{"compound": "nickel monoaluminide (NiAl)", "space_group": "Pm-3m", "system": "unsupported (110) film with a thickness of 1.21 nm, made, 6 atomic layers, with 8.6 H atoms/nm² adsorbed in an ordered layer on the top face, 300 K, current along [1-10]", "method": "RPBE on rescaled r²SCAN geometries", "remark": "not checked against measurements", "ballistic-limit G/W (chemical potential shift Δμ = -0.2 eV) [G₀/nm]": 9.95, "ballistic-limit G/W (chemical potential shift Δμ = -0.1 eV) [G₀/nm]": 10.6, "ballistic-limit G/W (chemical potential shift Δμ = +0.1 eV) [G₀/nm]": 11.0, "ballistic-limit G/W (chemical potential shift Δμ = +0.2 eV) [G₀/nm]": 11.2}
{"compound": "moly disilicide (MoSi2)", "space_group": "I4/mmm", "system": "unsupported (110) film with a thickness of 1.81 nm, made, 8 atomic layers, with 5.6 O atoms/nm² adsorbed in an ordered layer on the top face, 300 K, current along [1-1-1]", "method": "PBEsol on rescaled r²SCAN geometries", "remark": "not checked against measurements", "ballistic-limit G/W (chemical potential shift Δμ = -0.2 eV) [G₀/nm]": 5.32, "ballistic-limit G/W (chemical potential shift Δμ = -0.1 eV) [G₀/nm]": 4.90, "ballistic-limit G/W (chemical potential shift Δμ = +0.1 eV) [G₀/nm]": 6.94, "ballistic-limit G/W (chemical potential shift Δμ = +0.2 eV) [G₀/nm]": 7.09}